Q: What does r2SCAN+U+rVV10 give for CaCo₂Mn₄O₁₂ in #5?
A: The CBM effective mass is 2.20 m0.

Q: What does r2SCAN give for ErPtZn in Pnma?
A: The G-modulus is 32.6 GPa, the modulus of elasticity in tension is 89.7 GPa, the Poisson's coefficient ν is 0.37, the mass per unit volume is 12.6 g/cm³, the bulk modulus is 119 GPa and the universal anisotropy factor A_U is 1.8.

Task: estimate the r2SCAN result for Zr₈C₃N₃S₂ in #164.
Answer: mean atoms-in-molecules (AIM) charge on Zr 1.88 e, mean atoms-in-molecules (AIM) charge on C -2.08 e, mean atoms-in-molecules (AIM) charge on N -1.98 e and mean atoms-in-molecules (AIM) charge on S -1.42 e

Q: What does r2SCAN+rVV10 give for Ca₄Mg[B₄O₆(OH)₆](CO₃)₂ in #12?
A: The electron effective mass for density of states calculations is 1.8 m0, the N_c at 300 K is 5.9e+19 per cm³, the energy separation between the two lowest conduction bands is 0.71 eV, the hole mass is 6.6 m0, the density of states effective mass of holes is 7.5 m0 and the effective density of states in the valence band at 300 K is 5.1e+20 per cm³.

Q: What does r2SCAN give for Ba₄Zn₃Ga in #25 (remark: metallic, and in good metals electrons carry most of the heat)?
A: The ratio of bulk to shear moduli (K/G) is 2.24, the speed of sound (longitudinal) is 2.79 km/s, the transverse acoustic velocity is 1.48 km/s, the mean sound velocity v_m is 1.65 km/s, the Debye temp. is 151 K and the minimal lattice thermal conductivity (k_min) is 0.30 W/(m K).

Task: estimate the r2SCAN result for LaPtCu₄ in #187.
Answer: real dielectric function ε_1(633 nm) -5.2 and imaginary part of the dielectric function at 633 nm 13

Q: What does r2SCAN give for Zn₃GaRhO₆ in #160?
A: The formation energy per atom is -1.57 eV atom⁻¹.

Task: estimate the r2SCAN+rVV10 result for AtCl3 in Cmc21.
Answer: hole mass parallel to the c-axis 0.86 m0, hole effective mass along [100] 1.1 m0 and hole effective mass along the b axis 2.1 m0

Task: estimate the r2SCAN+U result for CaCoO₃ in #2.
Answer: hull distance 100 meV/atom and mass per unit volume 4.31 g/cm³

Task: estimate the r2SCAN result for t-Na₃SbS₄.
Answer: hole effective mass m_h* in the (001) plane 1.7 m0 and hole mass parallel to the c-axis 1.3 m0

Task: estimate the r2SCAN result for MgZr in #129.
Answer: Fermi-level DOS projected onto Zr 4d orbitals (per eV per Zr atom) 0.80

Task: estimate the r2SCAN result for CsLu₂CuS₄ in #63.
Answer: mean atoms-in-molecules (AIM) charge on Cs 0.78 e, mean atoms-in-molecules (AIM) charge on Lu 2.00 e, mean atoms-in-molecules (AIM) charge on Cu 0.46 e and mean atoms-in-molecules (AIM) charge on S -1.31 e

Q: What does r2SCAN give for Zr2Ti4In3 in C2/m?
A: The minimum In–In interatomic distance is 2.89 angstrom, the minimum Ti–Ti interatomic distance is 2.91 angstrom and the distance between the nearest zirconium and indium atoms is 2.95 angstrom.

Task: estimate the r2SCAN+U result for KCr₂SnO₈ in #1.
Answer: distance between the nearest chromium and oxygen atoms 1.59 angstrom, distance between the nearest tin and oxygen atoms 1.99 angstrom and distance between the nearest potassium and oxygen atoms 2.92 angstrom

Q: What does r2SCAN+rVV10 give for CaZnPI in #166?
A: The electron effective mass for density of states calculations is 0.54 m0, the N_c at 300 K is 9.9e+18 per cm³, the energy separation between the two lowest conduction bands is 1.18 eV, the hole mass is 0.76 m0, the density of states effective mass of holes is 1.7 m0 and the effective density of states in the valence band at 300 K is 5.4e+19 per cm³.

Task: estimate the r2SCAN result for Sc8Ge3SbTe4 in R-3m.
Answer: plasma frequency ω_p 2.68 eV, rms band velocity at the Fermi level 5.80 ×10⁵ m/s, electrical resistivity times electron MFP 40.2 ×10⁻¹⁶ Ω m², lowest Drude plasma frequency 2.55 eV, maximum plasma energy ħω_p 2.75 eV and product of resistivity and electron mean free path along the most favourable axis 38.9 ×10⁻¹⁶ Ω m²

Task: estimate the r2SCAN result for Li3Ce2ScSe6 in C2/m.
Answer: Ce 5d electron count per atom (filled states) 1.8, Ce 4f electron count per atom (filled states) 1.2, occupied Ce 4f band center relative to the valence band maximum -0.25 eV, Sc 3d electron count per atom (filled states) 1.6, Se 4p electron count per atom (filled states) 4.8 and occupied Se 4p band center relative to the valence band maximum -2.93 eV

Q: What does r2SCAN give for ZrTi₂W in #123?
A: The imaginary part of the interband dielectric function at 3 eV is 16 and the imaginary part of the interband dielectric function at 5 eV is 13.

Task: estimate the r2SCAN result for Dy(IO3)3 in P21/c.
Answer: VB1–VB2 splitting 0.00 eV

Task: estimate the r2SCAN result for LiMgPd₂Al₂ in #164.
Answer: imaginary part of the interband dielectric function at 0.5 eV 41, imaginary part of the interband dielectric function at 0.75 eV 29, imaginary part of the interband dielectric function at 1 eV 24, imaginary part of the interband dielectric function at 1.25 eV 35, imaginary part of the interband dielectric function at 1.5 eV 24 and imaginary part of the interband dielectric function at 2 eV 7.4

Task: estimate the r2SCAN result for Sc3Ag2Au in P4/mmm.
Answer: volume-normalised absorption cross-section of a small spherical particle in water over 400–700 nm 27 μm²/μm³ and volume-normalised absorption cross-section of a small spherical particle in water over 700–1350 nm 10 μm²/μm³

Task: estimate the r2SCAN result for TaW₂Mo in #71.
Answer: elastic stiffness constant C11 492 GPa, elastic stiffness constant C12 176 GPa, elastic stiffness constant C13 172 GPa, elastic stiffness constant C22 454 GPa, elastic stiffness constant C23 223 GPa and elastic stiffness constant C33 437 GPa

Task: estimate the r2SCAN+rVV10 shifted to the HSE06 gap result for AgMn₂InSe₄ in #121.
Answer: refractive index at 589 nm (E ⊥ c) 2.83 and refractive index at 589 nm for light polarized along c 2.86

Q: What does r2SCAN give for MgTa₄Pt₅ in #123 (remark: metallic, and in good metals electrons carry most of the heat)?
A: The ratio of bulk to shear moduli (K/G) is 1.96, the speed of sound (longitudinal) is 4.61 km/s, the transverse acoustic velocity is 2.54 km/s, the mean sound velocity v_m is 2.83 km/s, the Debye temp. is 335 K and the minimal lattice thermal conductivity (k_min) is 0.85 W/(m K).

Task: estimate the r2SCAN+rVV10 result for GaMo₃Te₃ in #176.
Answer: mean atoms-in-molecules (AIM) charge on Ga 0.50 e, mean atoms-in-molecules (AIM) charge on Mo 0.46 e and mean atoms-in-molecules (AIM) charge on Te -0.63 e

Q: What does r2SCAN+rVV10 give for TiSbS₄ in #12?
A: The reflectance trough wavelength is 540 nm and the minimum reflectance of the dip is 26 %.

Q: What does r2SCAN give for cubic Ba₂BiTaO₆?
A: The elastic stiffness constant C11 is 277 GPa, the elastic stiffness constant C12 is 72.5 GPa and the elastic stiffness constant C44 is 43.7 GPa.

Task: estimate the r2SCAN+rVV10 result for Cs2As3 in Fmmm.
Answer: first-order pressure coefficient of the electronic gap -5.3 meV/GPa, theoretical ∂E_g/∂(ln V) 0.08 eV, theoretical a_V (lowest direct gap) 0.07 eV and bulk modulus 14.5 GPa

Task: estimate the r2SCAN+rVV10 shifted to the HSE06 gap result for C₁₀H₁₄FN₅O₅ in #4.
Answer: lowest photon energy with direct absorption coefficient α_dir ≥ 1 μm⁻¹ 4.85 eV, theoretical absorption threshold measured from the band-gap energy 0.00 eV, lowest photon energy with direct absorption coefficient α_dir ≥ 10 μm⁻¹ 4.85 eV, α_dir(589 nm) 0.00 per μm and maximum theoretical PV efficiency for a 0.5-micrometer-thick absorber (direct absorption only) 0.0 %

Task: estimate the r2SCAN shifted to the HSE06 gap result for MgS in P42/mnm.
Answer: lowest photon energy with direct absorption coefficient α_dir ≥ 1 μm⁻¹ 4.59 eV, theoretical absorption threshold measured from the band-gap energy 0.10 eV, lowest photon energy with direct absorption coefficient α_dir ≥ 10 μm⁻¹ 5.67 eV, α_dir(589 nm) 0.00 per μm and maximum theoretical PV efficiency for a 0.5-micrometer-thick absorber (direct absorption only) 0.0 %

Q: What does r2SCAN+U give for MnO₂ in #84?
A: The hull distance is 27 meV/atom and the mass per unit volume is 3.46 g/cm³.
Experiment gives MnO2 (pyrolusite, P42/mnm) a density of 5.06 g/cm³ (from specific gravity).

Task: estimate the r2SCAN result for Sr₅Zn₅Ga₂ in #12.
Answer: imaginary part of the interband dielectric function at 0.5 eV 63, imaginary part of the interband dielectric function at 0.75 eV 38, imaginary part of the interband dielectric function at 1 eV 30, imaginary part of the interband dielectric function at 1.25 eV 22, imaginary part of the interband dielectric function at 1.5 eV 18 and imaginary part of the interband dielectric function at 2 eV 8.9